LDA run on YMnRuC2 in I-4m2, Mo substituting for Ru, 1 in 5 finished: density of states within about 0.4 eV of the Fermi level = 0.705 states/eV per atom, spin polarisation near the Fermi level = -4.32 %, net spin moment of the cell = 1.771 μB, largest spin moment on one atom = 0.390 μB
AM05 run on Nb6NiAu in Pm-3, #200 finished: density of states within about 0.4 eV of the Fermi level = 1.186 states/eV per atom
GGA-PBEsol run on AlB2-type NbB2 in P6/mmm, #191, Ni_Nb center, 1 in 8 (remark: doubtful) finished: substitution energy = 2.46 eV
GGA-PBEsol run on Cu2NiSnO4 in P2/m, #10, Co_Cu center (site 2 of 2), 25% Co finished: net spin moment of the cell = 6.016 μB, largest spin moment on one atom = 1.842 μB
HSE run on Cd2Hg2SSe3 in P3m1, (11-20) surface, 10.7 Å film finished: calculated smallest direct gap = 1.740 eV
HSE run on Fr2Li2ZnHgSe4 in C222, #21 (remark: doubtful: it includes the strain energy of another functional's geometry) finished: energy of mixing from FrLiHgSe2 and FrLiZnSe2 in the I-4m2 structure = -5.218 meV/atom
GGA-PBEsol run on Sn2Si5C6Ge in R3m, #160 finished: bulk modulus = 159 GPa
LDA run on Pb2Sn2HgS5 in Cm, #8, Br_S center (site 5 of 5), 1 in 15 (remark: doubtful: it includes the strain energy of another functional's geometry) finished: substitution energy = 0.09 eV
HSE run on NpAs2 in P4/nmm, #129, Vac_As× center (5-fold site), 24-atom cell finished: density of states within about 0.4 eV of the Fermi level = 0.332 states/eV per atom, spin polarisation near the Fermi level = 22.15 %, net spin moment of the cell = 25.31 μB, largest spin moment on one atom = 3.077 μB
r²SCAN run on ZrCoSi in Pnma, #62, (100)-oriented surface, 16.0 Å film finished: mean distance to the nearest neighbour = 2.412 Å, distance between the film's outermost nuclei = 15.55 Å, shortest distance between two atoms = 2.186 Å
LDA run on ScFeIn5 in Pmmm, #47 finished: density of states within about 0.4 eV of the Fermi level = 0.530 states/eV per atom, largest spin moment on one atom = 1.905 μB
EAM (force field) run on Ta2Co3Au2 in R-3m, #166 finished: elastic constant C11 = 155.4 GPa, elastic constant C12 = 187.9 GPa, elastic constant C13 = 97.47 GPa, elastic constant C33 = 136.8 GPa, elastic constant C44 = 8.40 GPa
HISS run on LiNbOsSn in F-43m, #216 finished: mean electron mass = 0.41 m_e
rev-vdW-DF2 run on NaBa2Ta3O9 in P-3m1, #164, B_i× center, 30-atom cell finished: density of states within about 0.4 eV of the Fermi level = 0.191 states/eV per atom
GGA-PBEsol run on Pb4Cd2Se5Te in P-3m1, #164 finished: calculated smallest direct gap = 0.302 eV
BEEF-vdW run on ScNiAl4 in P2_1/m, #11 finished: density of states within about 0.4 eV of the Fermi level = 0.332 states/eV per atom
GGA-PBEsol run on YAgS2 in C2/m, #12, (110)-oriented surface, 11.5 Å film finished: ionization energy = 5.44 eV
PBEsol+DMFT run on ScZnVO4 in Imma, #74 finished: largest lasting moment of a d shell in the paramagnet = 1.918 μB, largest instantaneous moment of a d shell = 2.136 μB
MACE-MPA-0 (machine-learned potential) run on CrB-type NbB, Pd_Nb center, 1 in 14 finished: substitution energy = 2.40 eV
vdW-DF-C09 run on TaMnCo2 in Fm-3m, #225 finished: density of states within about 0.2 eV of the Fermi level = 0.709 states/eV per atom, mean Fermi velocity = 2.997 10⁵ m/s, spin polarisation near the Fermi level = 41.29 %, largest spin moment on one atom = 3.248 μB
GGA-PBEsol run on AgBiSTe in P4/nmm, #129 finished: density of states within about 0.2 eV of the Fermi level = 0.127 states/eV per atom
r²SCAN run on Hf3MoRu2 in P4/mmm, #123, (110)-oriented surface, 4.5 Å film finished: mean distance to the nearest neighbour = 2.632 Å, distance between the film's outermost nuclei = 2.442 Å, shortest distance between two atoms = 2.624 Å
WC run on VRh8 in I4/mmm, #139, (100)-oriented surface, 8.0 Å film finished: density of states within about 0.2 eV of the Fermi level = 1.231 states/eV per atom
r²SCAN run on MnAu5Al in P4/mmm, Re substituting for Mn, 1 in 4 finished: substitution energy = 3.65 eV